Calculated properties

PBEsol+SOC predicts that Y6Co4NiPd (I4/mmm) (remark: doubtful: it includes the strain energy of another functional's geometry) has a mixing energy relative to Y3Co2Ni and Y3Co2Pd in the P4/mmm structure of 4.790 meV atom⁻¹.